First-principles data

[DFT (PBE)] GaP: highest zone-centre vibration of the computed cell = 348.5 cm⁻¹